DFT results

Formula & Space group & Case & Method & Remark & Result \\
\hline
A-type Y2O3 & P-3m1 & interstitial Y, in the growth that favours it most & r2SCAN with HSE06 band edges & - & energy of formation for net charge +3 with the electron chemical potential at the VBM -7.58 eV; energy of formation for net charge +2 with the electron chemical potential at the VBM -3.26 eV; energy of formation for net charge +1 with the electron chemical potential at the VBM 1.21 eV; energy of formation for net charge 0 with the electron chemical potential at the VBM 6.24 eV; energy of formation for net charge -1 with the electron chemical potential at the VBM 11.82 eV \\
Ag₂CdSiS₄ & No. 31 & Si vacancy, Δμ at the growth limit of lowest defect ΔHf & r2SCAN with HSE06 band edges & further charges may be stable & energy of formation for net charge -4 with the electron chemical potential at the VBM 8.14 eV \\
Ga₂TeS₂ & No. 9 & antisite Te on the S sublattice, 4a site, fractional coordinates 0.03, 0.41, 0.11, growth limit where the defect forms most readily & r2SCAN+rVV10 with HSE06 band edges & - & energy of formation for net charge +1 with the electron chemical potential at the VBM 0.07 eV; energy of formation for net charge 0 with the electron chemical potential at the VBM 0.09 eV; energy of formation for net charge -1 with the electron chemical potential at the VBM 2.88 eV; energy of formation for net charge -2 with the electron chemical potential at the VBM 5.07 eV \\
Ba2YTaO6 & Fm-3m & Zr on Y's site, in the growth that favours it most & r2SCAN with HSE06 band edges & The perfect crystal gains by a distortion that a defect or a carrier set off in another calculation, so it is probably unstable at 0 K, and these numbers are for the undistorted form & energy of formation for net charge +1 with the electron chemical potential at the VBM -4.24 eV; energy of formation for net charge 0 with the electron chemical potential at the VBM 0.72 eV \\